Benchmark for β-ThSi2

### Density
| source | value | notes |
|---|---|---|
| DFT (PBE) | 7.79 g/cm³ | calculated |
| r²SCAN+rVV10 | 7.87 g/cm³ | calculated |
| DFT (r2SCAN) | 7.81 g/cm³ | calculated |
| lab | 7.828 g/cm³ | hexagonal, X-ray |
| lab | 7.78 g/cm³ | β, hexagonal, theoretical (X-ray) density |

### Band gap
| source | value | notes |
|---|---|---|
| HISS | 0.00 eV | calculated |
| hybrid DFT (HSE06) | 0.00 eV | calculated |
| GAM | 0.00 eV | calculated |
| DFT (r2SCAN) | 0.00 eV | calculated |
| DFT-LDA | 0.00 eV | calculated |
| r²SCAN+SOC | 0.00 eV | calculated |
| DFT (PBE) | 0.00 eV | calculated |
| r²SCAN+rVV10 | 0.00 eV | calculated |
| DFT (PBEsol) | 0.00 eV | calculated |
| lab | 0 eV | β, a metal, no gap |

### Formation energy
| source | value | notes |
|---|---|---|
| LAK | -0.575 eV/atom | calculated |
| BEEF-vdW, with its ensemble's spread | -0.611 eV/atom | calculated |
| SCAN | -0.57 eV/atom | calculated |
| r²SCAN+rVV10, corrected for spin-orbit coupling | -0.645 eV/atom | calculated |
| PBE0 | -0.655 eV/atom | calculated |
| DFT (PBEsol) | -0.685 eV/atom | calculated |
| hybrid DFT (HSE06) | -0.654 eV/atom | calculated |
| DFT-LDA | -0.667 eV/atom | calculated |
| rVV10 | -0.503 eV/atom | calculated |
| DFT (PBE) | -0.619 eV/atom | calculated |
| DFT (r2SCAN) | -0.628 eV/atom | calculated |
| rev-vdW-DF2 | -0.61 eV/atom | calculated |
| PET-OMat (a learned potential that was trained on PBE), at its own relaxed structure and not DFT's | -0.617 eV/atom | calculated |
| vdW-DF-cx | -0.655 eV/atom | calculated |
| lab | -174.1 kJ/mol, or -0.6015 eV/atom | formation enthalpy, hexagonal, 298 K |